Simulation summary

| Crystal | Space group | Method | Remark | V/N [A^3/atom] |
|---|---|---|---|---|
| NiIrSrB$_2$ | I$\bar{4}$m2, #119 | MACE-MPA-0 (machine-learned potential) | - | 15.5 |
| MoTaNb$_2$ | C2/m, #12 | DFT (r2SCAN) | - | 17.3 |
| Mo$_5$V$_2$Ta | I4/mmm, #139 | DFT (PBEsol) | - | 15.0 |
| Lu2SiGeS2 | P-4m2 | DFT (PBEsol) | - | 18.6 |
| CrCo2Ni2 | C2/m | hybrid DFT (HSE06) | doubtful: the cell isn't fully relaxed | 12.2 |
| BiLaRb$_2$Te$_3$S | Pm, #6 | DFT (PBEsol) | - | 36.3 |
| TiSTe | P$\bar{6}$m2, #187 | rVV10 | - | 23.5 |
| In$_2$La$_3$ | Immm, #71 | DFT (PBEsol) | - | 30.5 |
| Li$_5$NBr$_2$ | Immm, #71 | r2SCAN+D4 | - | 17.0 |
| Ti$_2$HfN | Cmmm, #65 | DFT (r2SCAN) | - | 14.8 |
| CuHfGe | P6$_3$/mmc, #194 | DFT (r2SCAN) | - | 15.9 |
| MnCa$_2$N$_2$ | C2/m, #12 | SOGGA | not the ground state | 14.8 |